β-Si3N4 (0001) surface without adsorbates, surface Si atom (bonded to 3 N, and to Si of the adsorbate; 0.1 Å below the adsorbate-free surface's top heavy atom) beside the adsorbed product of the step SiCl3* → SiCl2* + Cl* (earlier: Si2Cl6 dissociates at its bond to SiCl3; SiCl3 = trichlorosilyl), coverage 0.67 per nm²; r²SCAN+rVV10 (remark: the surface is metastable, as it has a lower form; the product may have lower forms); shortest Si-N bond distance 1.76 angstrom; Si-N bond length (max) 1.82 angstrom; surface–adsorbate Si–Si bond distance 2.37 angstrom
adsorbate-free Cu (111) facet, Si atom (bonded to 3 N and C) of intact adsorbed SiMe(NMe2)3, coverage 1.14 per nm²; r²SCAN+rVV10; shortest Si-N bond distance 1.73 angstrom; Si-N bond length (max) 1.78 angstrom; internuclear distance of the silicon-carbon bond 1.85 angstrom; height above the topmost non-hydrogen atom of the adsorbate-free surface 3.3 angstrom